* Al2PtTa6 [P-62m, hexagonal]: MACE-MPA-0 (machine-learned potential) frequency of the lowest Γ-point optical mode (negative values denote imaginary frequencies) 68.37 1/cm
* AlHg4Hf5 [P4/mmm, tetragonal]: HSE06 hybrid DFT calculated band gap E_g 0.00 eV
* CrCoPt6 [P4mm]: PET-OMat-S (machine-learned potential) polycrystalline shear modulus in the Voigt-Reuss-Hill approximation 82.72 GPa, Hill-averaged Young's modulus 218.1 GPa, second-order elastic constant C11 275.3 GPa, second-order elastic constant C12 159.3 GPa, second-order elastic constant C13 163.9 GPa, second-order elastic constant C33 275.9 GPa
* Rh2MnTi [P4/mmm, tetragonal]: DFT (PBEsol) (remark: not the ground state) density 9.291 g/cm^3, average distance from each atom to its closest neighbor 2.630 Å, cell parameter a 4.066 Å, mean Rh-site bond distance (CN = 14) 2.801 Å